Computed values

Crystal, Symmetry, Theory, Result
FeGa2Pd9, P4/mmm, r2SCAN, mean Bader basin volume (Fe) 10.7 Å³; mean Bader basin volume (Pd) 15.6 Å³; mean Bader basin volume (Ga) 12.0 Å³
CaF6Ge, R-3, r2SCAN, mean Bader basin volume (Ca) 12.0 Å³; mean Bader basin volume (Ge) 5.4 Å³; mean Bader basin volume (F) 15.9 Å³
GeLi2O3, Cmc21, r2SCAN, mean Bader basin volume (Li) 3.0 Å³; mean Bader basin volume (Ge) 7.9 Å³; mean Bader basin volume (O) 16.4 Å³
Al3NZr5, P63/mcm, r2SCAN, mean Bader basin volume (Zr) 16.5 Å³; mean Bader basin volume (Al) 23.6 Å³; mean Bader basin volume (N) 12.2 Å³